crystal	case	theory	remark	result
Mo(110) (clean surface)	bis(ethylcyclopentadienyl)ruthenium adsorbed on a full inhibitor layer of butylphosphonic acid (bound by BuPO3H2 → PC4H10O3* + ½ H2; 5.9 per nm²), less one molecule per cell,, surface cell area 1.54 nm²	transition-state theory on r2SCAN+rVV10	not checked against measurements; the reference layer relaxed to a lower form; with estimated vibrations	Arrhenius activation energy of molecular desorption (250 °C) 0.55 eV; log10 of the prefactor of molecular desorption in s⁻¹ (250 °C) 18.2; log10 of the rate constant of molecular desorption in s⁻¹ (150 °C) 11.7; log10 of the rate constant of molecular desorption in s⁻¹ (250 °C) 13.0
methylated amorphous SiO2 (a model of SiOCH), with 2.8 Si-CH3 and 1.4 OH per nm²	p-toluidine adsorbed, 1.45 nm² cell	transition-state theory on HSE06-D3(BJ)//r2SCAN+rVV10	not checked against measurements; one patch of a glass that a learned potential made; the slab may have a lower form	Arrhenius activation energy of molecular desorption (250 °C) 1.05 eV; log10 of the rate constant of molecular desorption in s⁻¹ (150 °C) 5.9; log10 of the rate constant of molecular desorption in s⁻¹ (250 °C) 8.3; log10 of the rate constant of molecular desorption in s⁻¹ (350 °C) 9.9; log10 of the rate constant of molecular desorption in s⁻¹ (450 °C) 11.0
OH-terminated amorphous TiO2 (4.1 OH nm⁻²)	tricarbonyl(trimethylenemethane)ruthenium adsorbed, surface cell area 1.46 nm²	transition-state theory on rev-vdW-DF2//r2SCAN+rVV10	not checked against measurements; one patch of a glass that a learned potential made	Arrhenius activation energy of molecular desorption (250 °C) 0.56 eV; log10 of the rate constant of molecular desorption in s⁻¹ (150 °C) 10.5; log10 of the rate constant of molecular desorption in s⁻¹ (250 °C) 11.8; log10 of the rate constant of molecular desorption in s⁻¹ (350 °C) 12.6
W(110) (clean surface)	WCl5 adsorbed on a full inhibitor layer of acetic acid (bound by AcOH → C2H3O2* + ½ H2; 7.4 per nm²), less one molecule per cell,, surface cell area 1.48 nm²	transition-state theory on rev-vdW-DF2//r2SCAN+rVV10	not checked against measurements; each molecule is taken to wait as the bound ion; the adsorbed precursor is ionized, so this holds only at about one per cell; with estimated vibrations	Arrhenius activation energy of molecular desorption (400 °C) 1.10 eV; log10 of the rate constant of molecular desorption in s⁻¹ (250 °C) 6.3; log10 of the rate constant of molecular desorption in s⁻¹ (400 °C) 8.7; log10 of the rate constant of molecular desorption in s⁻¹ (550 °C) 10.2
hydroxylated m-ZrO2(-111), bridging OH coverage 4.5 nm⁻²	HfCl4 adsorbed on a full inhibitor layer of trimethoxy(propyl)silane (bound by Si(nPr)(OMe)3 + H* → SiC5H13O2* + CH4O; 2.3 per nm²), less one molecule per cell,, surface cell area 1.33 nm²	transition-state theory on HSE06-D3(BJ)//r2SCAN+rVV10	not checked against measurements; with estimated vibrations	Arrhenius activation energy of molecular desorption (250 °C) 3.44 eV; log10 of the rate constant of molecular desorption in s⁻¹ (150 °C) -23.7; log10 of the rate constant of molecular desorption in s⁻¹ (250 °C) -15.9; log10 of the rate constant of molecular desorption in s⁻¹ (350 °C) -10.6
amorphous Si2N2O substrate exposing 1.7 NH2, 3.4 OH and 3.4 NH sites per square nanometer	(dimethylamino)trimethylsilane adsorbed, surface cell area 1.18 nm²	transition-state theory on optB88-vdW//r2SCAN+rVV10	not checked against measurements; one patch of a glass that a learned potential made; the slab has a lower form	Arrhenius activation energy of molecular desorption (250 °C) 0.84 eV; log10 of the rate constant of molecular desorption in s⁻¹ (150 °C) 8.1; log10 of the rate constant of molecular desorption in s⁻¹ (250 °C) 10.0; log10 of the rate constant of molecular desorption in s⁻¹ (350 °C) 11.3; log10 of the rate constant of molecular desorption in s⁻¹ (450 °C) 12.2
amorphous HfO2 with 6.7 OH per nm²	(cyclopentadienyl)tris(dimethylamido)hafnium adsorbed on a full inhibitor layer of acetic acid (bound by AcOH + OH* → C2H3O2* + H2O; 6.7 per nm²), 1.19 nm² cell	transition-state theory on HSE06-D3(BJ)//r2SCAN+rVV10	not checked against measurements; one patch of a glass that a learned potential made; with estimated vibrations	Arrhenius activation energy of molecular desorption (250 °C) 0.82 eV; log10 of the rate constant of molecular desorption in s⁻¹ (150 °C) 9.3; log10 of the rate constant of molecular desorption in s⁻¹ (250 °C) 11.2; log10 of the rate constant of molecular desorption in s⁻¹ (350 °C) 12.4
OH-terminated amorphous Al2O3 (7.2 OH nm⁻²)	Mo(CO)6 adsorbed on a full inhibitor layer of ethanol (bound by EtOH + OH* → C2H5O* + H2O; 5.4 per nm²), surface cell area 1.11 nm²	transition-state theory on rev-vdW-DF2//r2SCAN+rVV10	not checked against measurements; one patch of a glass that a learned potential made; the slab has a lower form; with estimated vibrations	Arrhenius activation energy of molecular desorption (250 °C) 0.36 eV; log10 of the rate constant of molecular desorption in s⁻¹ (150 °C) 12.1; log10 of the rate constant of molecular desorption in s⁻¹ (250 °C) 12.9
Ru(0001) (clean surface)	dichlorobis(cyclopentadienyl)hafnium adsorbed on a full inhibitor layer of aniline (bound by aniline → C6H6N* + ½ H2; 1.9 per nm²), surface cell area 1.57 nm²	transition-state theory on r2SCAN+rVV10	not checked against measurements; with estimated vibrations	Arrhenius activation energy of molecular desorption (250 °C) 1.14 eV; log10 of the prefactor of molecular desorption in s⁻¹ (250 °C) 18.6; log10 of the rate constant of molecular desorption in s⁻¹ (150 °C) 5.0; log10 of the rate constant of molecular desorption in s⁻¹ (250 °C) 7.6; log10 of the rate constant of molecular desorption in s⁻¹ (350 °C) 9.3
amorphous Si3N4 surface with 4.3 NH2 nm⁻² and 4.3 NH nm⁻²	Mo(CO)6 adsorbed on a full inhibitor layer of butanoic acid (bound by nPrCOOH + NH2* → C4H7O2* + NH3; 4.3 per nm²), less one molecule per cell,, surface cell area 1.16 nm²	transition-state theory on rev-vdW-DF2//r2SCAN+rVV10	not checked against measurements; one patch of a glass that a learned potential made; the slab has a lower form; with estimated vibrations	Arrhenius activation energy of molecular desorption (250 °C) 0.42 eV; log10 of the rate constant of molecular desorption in s⁻¹ (150 °C) 11.4; log10 of the rate constant of molecular desorption in s⁻¹ (250 °C) 12.3; log10 of the rate constant of molecular desorption in s⁻¹ (350 °C) 13.0
clean TiN(100) surface	MoCl5 adsorbed on a full inhibitor layer of HCOOH (bound by HCOOH → CHO2* + ½ H2; 5.6 per nm²), surface cell area 1.78 nm²	transition-state theory on optB88-vdW//r2SCAN+rVV10	not checked against measurements; each molecule is taken to wait as the bound ion; the adsorbed precursor is ionized, so this holds only at about one per cell; with estimated vibrations	Arrhenius activation energy of molecular desorption (400 °C) 1.20 eV; log10 of the rate constant of molecular desorption in s⁻¹ (250 °C) 5.2; log10 of the rate constant of molecular desorption in s⁻¹ (400 °C) 7.9; log10 of the rate constant of molecular desorption in s⁻¹ (550 °C) 9.5